Computed values

| Formula | Space group | Case | Functional | Remark | Result |
|---|---|---|---|---|---|
| acetic acid adsorbed on bare Au(111) | - | coverage 0.86 per nm², intact | r²SCAN+rVV10 | the real surface's reconstruction is left out | shortest O-Au bond length between adsorbate and surface 2.52 Å; largest change in carbon-oxygen bond length on adsorption -0.026 Å; largest change in oxygen-hydrogen bond length on adsorption 0.015 Å; largest change in C–C bond distance upon adsorption -0.001 Å |
| amorphous In-Ga mixed oxide with a molar In-to-Ga ratio of 1:2 | - | Ga atom (bonded to 5 O; to 4 O without the defect; 3.85 Å from the defect) at interstitial H (charge -1; as a hydroxyl; nearest metals Ga at 2.5 Å, In at 2.7 Å, Ga at 2.8 Å, Ga at 3.0 Å and In at 3.1 Å) | r2SCAN | not checked against measurements; a learned potential made the glass; metals trap two of the electrons, and in HSE06 such forms are almost never as stable as charge +1; without the cell's charged background, about 0.2 eV higher per unit of positive charge; with the core hole its sign may differ | initial-state Ga 1s core-level binding energy shift relative to the Ga average in the defect-free film 0.21 eV; initial-state ΔBE(Ga 1s) vs. the same atom without the defect -0.07 eV |
| amorphous In-Zn mixed oxide with a molar In-to-Zn ratio of 2:1 | - | O atom (bonded to 3 In and 1 Zn; 2.71 Å from the defect) at an O vacancy holding one H (charge -1; as H on metal; the missing O was bonded to 2 In and 2 Zn; nearest metals Zn at 2.1 Å, Zn at 2.2 Å, In at 2.5 Å, In at 2.5 Å and In at 3.2 Å) | HSE06 on r²SCAN geometries | such values missed their lab check; a learned potential made the glass; the structure isn't a minimum in HSE06; it may ionize in a larger cell; metals trap two of the electrons, and in HSE06 such forms are almost never as stable as charge +1; includes a lasting rearrangement of the glass | ¹⁷O NMR quadrupolar coupling parameter C_Q -1.89 MHz |
| ordered Hf$_{0.5}$Zr$_{0.5}$O$_2$ | Pc | Sc$_{\mathrm{Hf}}$-F$_{\mathrm{O}}$, an ordered alloy, in its lowest form at each charge | HSE06 | the supercell may bias an open shell's anisotropy; not checked against measurements | ΔE^f (q = -1, E$_F$ = E$_v$, hydrostatic, ΔV/V$_0$ = -1.5%) 63 meV; ΔE^f (q = -1, E$_F$ = E$_v$, hydrostatic, ΔV/V$_0$ = +1.5%) -56 meV; ΔE$_{form}$ (+2% biaxial strain, (001) plane, q = -1, E$_F$ at VBM) -59 meV; ΔE$_f$ (q = -1, E$_F$ = E$_{VBM}$) at -1% strain under uniaxial stress along [100] -29 meV; ΔE$_f$ (q = -1, E$_F$ = E$_{VBM}$) at +1% strain under uniaxial stress along [100] 26 meV |
| hydroxylated anatase TiO$_2$(001) slab with 4.7 terminally bound OH per nm² of surface | - | Al atom (in C4H10AlO; bonded to O and C, and to 2 O of the surface) of the adsorbed product of the step O-H* + AlMe2(OiPr) → O-AlMe(OiPr)* + CH4, coverage 0.78 per nm² | r²SCAN ΔSCF on r²SCAN+rVV10 geometries | its lab check passed, but had no case like this; the real surface's full reconstruction is left out; its calibration, in a metal, may not carry over; the product may have lower forms | Al 2p3/2 BE (vs. E$_{vac}$ of the adsorbate-free surface, one-point calibration to experiment) 78.75 eV |
| amorphous In-Ga mixed oxide with a molar In-to-Ga ratio of 3:1 | - | In atom (bonded to 6 O; 2.61 Å from the defect) at interstitial H (charge -1; as a hydroxyl; nearest metals In at 2.6 Å, In at 2.6 Å, In at 2.7 Å, In at 2.7 Å and In at 3.1 Å) | HSE06 on r²SCAN geometries | such values missed their lab check, which had only other elements; a learned potential made the glass; metals trap two of the electrons, and in HSE06 such forms are almost never as stable as charge +1; includes a lasting rearrangement of the glass | ¹¹⁵In nuclear quadrupole coupling constant (C_Q) -70 MHz |
| gas-phase protolysis TaH3Cp2 + CH3C(O)OH → TaH2(CH3C(O)O)Cp2 + H2 | - | - | PBE0-D3(BJ)//ωB97X-D3(BJ) | the same calculation in ωB97M-V missed its lab check on transition metals' reaction enthalpies | reaction enthalpy ΔH$_r$ (298 K) -36.2 kJ mol⁻¹ |
| amorphous-phase La$_2$Si$_2$O$_7$ | - | reaction Si-O + CH3OH → Si-OCH3 + H-O of one molecule with one Si-O bond, at one 1.63 Å bond picked for a low transition state and for a low product, with the attacked Si bonded to 4 O, and the leaving O to 1 Si and 2 La at angles of 100° and 130° to the bond | rev-vdW-DF2 on r²SCAN+rVV10 geometries | the same calculation in r2SCAN+rVV10 missed its lab check on reaction energies; a learned potential made the glass; other bonds change too; the search is unsure in glasses with a metal; includes a lasting rearrangement of the glass | E(product) − E(empty glass) − E(free molecule) -0.62 eV |
| the aqueous cleavage of the Si-O bond of Si(CH2CH2CF3)(CH3)2-OSiH3 (a cluster model of a silylated oxide or low-k film) by HF with H3O⁺ | - | 3 further explicit waters, etchant at 1 mol/L, its parts already together, direct path with no adduct | ωB97M-V/SMD//B3LYP-D4 | this method missed its lab check | free energy of activation ΔG$_{act}$ (25 °C, max. rise from reactants or any prior minimum) 81.7 kJ mol⁻¹; log10 of the per-bond transition state theory rate in s⁻¹ at 25 °C with 1 M preformed etchant complex -1.5 |
| I atom on Si-terminated PtSi(011) with axes b < a < c and a PF$_3$ precoverage of 4.4 nm⁻² | - | 1.58 nm² cell | rev-vdW-DF2 | the layer rearranges into a lower form than its reference; an adsorbed state may be short-lived; the search may have missed a lower arrangement of the layer | minimum adsorbate–surface I–Si distance 2.52 Å |
| Si-doped cubic BN (F-43m) with 6.25% of the B sites substituted (5.3×10²¹ cm⁻³) | - | periodic array of neutral dopants, at the undoped r2SCAN lattice | r2SCAN | the same calculation in HSE06 missed its lab check | SOC-induced change in the optical effective mass (undoped host, rigid-band approximation, same electron concentration) 0.0 % |
| O interstitial in low-density amorphous InGaZnO$_4$ (5.53 g/cm³) | - | at a site where it rests at charge 0 as a peroxide ion, with O bonded to Zn at 2.06 Å, Ga at 2.28 Å, In at 2.38 Å, and O bonded to Zn at 2.01 Å, In at 2.19 Å | HSE06 (relaxed in HSE06) | a learned potential made the glass; not checked against measurements, and a related check on crystals missed; one site in one model | correlation energy U -0.11 eV |
| amorphous In-Zn oxide (In:Zn = 1:1) | - | O atom (of a hydroxyl; neighbours Zn at 2.13 Å (which has 4 O), In at 2.24 Å (6 O), In at 2.40 Å (5 O); H at 0.990 Å; 0.99 Å from the defect) at interstitial H (charge +1; as a hydroxyl; nearest metals Zn at 2.2 Å, In at 2.6 Å, In at 2.7 Å, In at 2.7 Å and In at 2.9 Å) | LAK ΔSCF on r²SCAN geometries | a learned potential made the glass; without the cell's charged background, about 0.2 eV higher per unit of positive charge | O 1s core-level binding energy shift relative to the O average in the defect-free film 1.42 eV |
| amorphous In-Ga-Zn oxide (In:Ga:Zn = 4:1:1) | - | random O atom, defect-free | r²SCAN with a full core hole | such values missed their lab check; a learned potential made the glass | mean of 56 site-resolved O K-edge NEXAFS onsets (threshold of 0.25 Mb, spectra broadened by 1 eV and calibrated to the experimental peak of ZnO) 531.82 eV; O K-edge XANES onset energy (minimum across 56 sites, 0.25 Mb cross-section criterion, 1 eV broadening, energy scale aligned with the measured ZnO peak) 530.90 eV; highest site-resolved O K-edge NEXAFS onset (56 sites, threshold of 0.25 Mb, spectra broadened by 1 eV and calibrated to the experimental peak of ZnO) 532.75 eV; standard deviation (1σ) of the O K-edge absorption onset over 56 sites 0.43 eV; ⟨E$_{onset}$⟩ of O K-edge XAS over the 9 sites bound to 2 In and 1 Ga (σ = 0.25 Mb, 1 eV smearing, energy scale set by the measured ZnO peak) 531.90 eV |
| zinc oxide | - | Va$_{\mathrm{O}}$-Li$_{\mathrm{Zn}}$, charge 0, spin 1/2, about Cs symmetry, nucleus: O with 4 Zn at 1.93 to 1.99 Å, 4.56 Å from the atom with the most spin | r²SCAN on HSE06 geometries | this charge is never the stable one; in a test radical the isotropic part was over 25% off the all-electron value | ¹⁷O isotropic hyperfine coupling constant -13.4 MHz; anisotropic part b of the ¹⁷O hyperfine interaction (A∥ = a$_{iso}$ + 2b) -2.86 MHz |
| solid Mo(C$_5$H4CMe3)2H$_2$ | - | molecular crystal, space group P-1, 2 formula units per primitive cell | rev-vdW-DF2 | this method missed its lab check on differences between like compounds | change in zero-point vibrational energy (ZPVE) upon sublimation -3.7 kJ mol⁻¹ |